Computed values

non-crystalline HfO$_2$ with 6.7 surface OH groups per square nanometer, reaction O-H* + HfCp(NMe2)3 → O-Hf(C5H5)(NMe2)2* + HNMe2 (HfCp(NMe2)3 = (cyclopentadienyl)tris(dimethylamido)hafnium) at a full inhibitor layer of trimethoxy(propyl)silane (bound by Si(nPr)(OMe)3 + H* → SiC5H13O2* + CH4O; 2.5 per nm²), less one molecule per cell,, simulation cell cross-section 1.19 nm²; ωB97M-V//r2SCAN+rVV10 (remark: not checked against measurements; one patch of a glass that a learned potential made); transition-state energy relative to the separated reactants: 0.34 eV; E$_a$ from the adsorbed state: 1.52 eV; ΔE$_{TS}$, inhibited minus uninhibited surface, each at its best site: 2.15 eV; adsorbed-product state energy with respect to the isolated reactants: -0.56 eV; ΔE$_{rxn}$ (separated reactants → separated products): -0.50 eV